Simulation summary

amorphous SiO2/largely crystalline HfO2 with an oxide layer of 50% Ge and 50% Lu | r2SCAN meta-GGA (remark: a learned potential made the glass) | Vth change -0.124 V | Δt (thickness added to the stack) 2.583 Å | formation energy per cation from the crystalline oxide 0.228 eV
AuSi/amorphous Al₂O₃ stack | r2SCAN meta-GGA (remark: a learned potential made the glass; this method failed a lab check: effective work function on HfO₂) | effective gate work function φm,eff 4.366 eV
IrGe contact on AlGaN₂ (0001) | r²SCAN with HSE06 band edges (remark: this method failed its lab check) | ΦBn 1.98 eV | ΦBp 2.21 eV
HfZn₂ contact on diamond (100) | r2SCAN meta-GGA | interfacial energy γ 3.12 J/m2
In (101)/SnS₂ (0001) | r²SCAN+rVV10 | d_min (film–substrate) 2.93 Å | interface dipole potential step ΔV -1.34 eV
P41212 SiO2(100) on Pm-3m Ca3BiN(110) | r²SCAN+rVV10 with HSE06 band edges | band offset VBM(SiO₂) − VBM(Ca₃BiN) -4.94 eV | band offset CBM(SiO₂) − CBM(Ca₃BiN) 1.91 eV
ZnSe (110)/CdTe (110) | r²SCAN+rVV10 | W_sep 0.15 J/m2 | d_min (film–substrate) 2.74 Å | interface dipole potential step ΔV 0.24 eV
TiY/amorphous Al₂O₃ stack | r²SCAN with HSE06 band edges (remark: a learned potential made the glass; doubtful) | ΦBp 4.94 eV
R-3m NaScO2(0001) on P-43m Cu3VS4(110) | r²SCAN+rVV10 with HSE06 band edges | band offset VBM(NaScO₂) − VBM(Cu₃VS₄) -1.46 eV | band offset CBM(NaScO₂) − CBM(Cu₃VS₄) 2.33 eV
amorphous Hf₀.₆Y₀.₄O₁.₅₄N₀.₁₇ on SiGe | r²SCAN with hybrid band edges (remark: a learned potential made the glass; this method failed its lab check) | conduction-band offset ΔEc (Hf₀.₆Y₀.₄O₁.₅₄N₀.₁₇ minus SiGe) 1.883 eV | valence-band offset ΔEv (barrier for holes from SiGe into Hf₀.₆Y₀.₄O₁.₅₄N₀.₁₇) 2.455 eV
NdSF (001) covered by Au (100) | r²SCAN+rVV10 with HSE06 band edges (remark: this method failed a lab check: a barrier's change between two metals on one substrate; 4f levels left out) | ΦBn 0.06 eV | ΦBp 1.99 eV
Pm-3m Ti3InN(110) on I-42d ZnSnP2(110) | r²SCAN+rVV10 | d_min (film–substrate) 2.31 Å | interface dipole potential step ΔV -1.39 eV